DFT results

* ThCu2Ge2, (100) film, about 8 Å thick (on the ordered crystal's own axes), with Au for the outermost Cu: r2SCAN+SOC (remark: doubtful) N(E) within ~0.2 eV of EF 0.466 states/eV per atom
* hexagonal InS (space group P6₃/mmc), two-dimensional crystal, 2-layer slab: r2SCAN meta-GGA ionization potential (IP) 6.4 eV
* rock-salt HfC(001), t_film = 11.6 Å: r2SCAN+SOC work function Φ 4.1 eV [experiment: HfC (Fm-3m): work function = 3.47 eV (298 K)]
* RbBSe3 (space group P21/c), (010) surface, 6.1 Å film: revPBE+D3(BJ) ionization potential (IP) 3.6 eV
* rhombohedral Mn₃CuN (space group R-3m): DFT (PBE) (remark: not the ground state) magnetization M 1.0 Bohr magnetons per atom
* monoclinic GeSi₂O₆ (space group C2), neutral Ge vacancy (V(Ge)), 36-atom supercell: DFT (PBE) total magnetization of the cell 4 Bohr magnetons, largest single-site spin moment (m_max) 0.536 Bohr magnetons
* monoclinic W₃Ag (space group P2/m), neutral Ag-on-W antisite (Ag(W)) (site 2 of 2), 24-atom supercell: DFT (PBE) N(E) within ~0.4 eV of EF 0.634 states/eV per atom
* trigonal MgSiN₂ (space group P3m1): DFT (PBE) a-axis lattice constant 3.108 Å, unit-cell parameter c 5.299 Å, density ρ 3.011 g/cm3, mean nearest-neighbour (NN) spacing 1.793 Å, mean Si–neighbor distance (4 nearest neighbors) 1.850 Å [experiment: MgSiN2 (Pna21): density = 3.12 g/cm³ (X-ray density, X-ray powder diffraction)]
* orthorhombic ordered WSe₁.₅Te₀.₅ (space group Pmn2₁), two-dimensional crystal, 2-layer slab: rev-vdW-DF2 theoretical band gap 1.0 eV
* Ag9Ga2Sn (space group P-3): r2SCAN meta-GGA a-axis lattice constant 5.869 Å, unit-cell parameter c 7.082 Å
* orthorhombic MoCr₂Si₆ (space group C222): PBE+rVV10L theoretical band gap 0.2 eV
* Hf2Al3 (space group Fdd2): PET-OMAD-S (machine-learned potential) formation energy -0.4 eV per atom
* Sb6SSe2Te6 (space group Cm), sheet, 1 layer: PBE+D3(BJ) formation energy -0.1 eV per atom
* rhombohedral ordered Sn₀.₅Ge₀.₅(0001) (space group R-3m), slab thickness 21.5 Å, H-passivated: DFT (PBE) centre-to-centre vertical distance between the film's highest and lowest atoms other than hydrogen 18.52 Å, d_min (non-H atoms only) 2.488 Å
* monoclinic ordered Co₂Hf₀.₅Zr₀.₅Si₂(010) (space group C2/m), t_film = 5.5 Å: DFT (PBEsol) work function Φ 4.6 eV
* tetragonal HfTi₂N₂O (space group I4mm): DFT-LDA a-axis lattice constant 3.048 Å, unit-cell parameter c 12.87 Å, density ρ 8.839 g/cm3, mean nearest-neighbour (NN) spacing 2.078 Å, min. internuclear distance 1.986 Å
* Zn6SSe4Te (space group P3m1), neutral Zn interstitial, 36-atom cell, from the pure elements: PBE+D3(BJ) (remark: doubtful: it includes the strain energy of another functional's geometry) energy of formation 2.7 eV
* InN (space group F-43m), (110) surface, 8.8 Å film: DFT (PBEsol) surface energy 1.5 J/m^2
* bct Sn (space group I4/mmm), (110) surface, 10.3 Å film: PBE+SOC work function Φ 3.9 eV [experiment: Sn (I41/amd): work function = 4.4 eV (W0 in W = W0 + alpha T, extrapolated to 0 K, thermionic emission)]
* monoclinic GeSi₂N₄ (space group Pm), Sb atom occupying a Ge lattice site (Sb(Ge)) (site 1 of 2), sublattice concentration 1/4: SevenNet-0 (machine-learned potential) energy of substitution 2.7 eV
* hexagonal Pd₂Si (space group P-62m), Al atom occupying a Si lattice site (Al(Si)) (site 2 of 2), 16.7% Al substitution: DFT (PBEsol) N(E) within ~0.4 eV of EF 0.296 states/eV per atom
* Ni3Sn (space group P63/mmc): DFT (PBEsol) formation energy -0.2 eV per atom [experiment: formation enthalpy = -0.252 eV/atom (298 K)]
* orthorhombic ordered Zr₀.₅Ti₀.₅Si(100) (space group Pmn2₁), t_film = 5.6 Å: DFT (PBE) work function Φ 3.9 eV
* rhombohedral B₄N₃P (space group R-3m), two-dimensional crystal, 3-layer slab: PBE+D3(BJ) (remark: doubtful) ionization potential (IP) 5.8 eV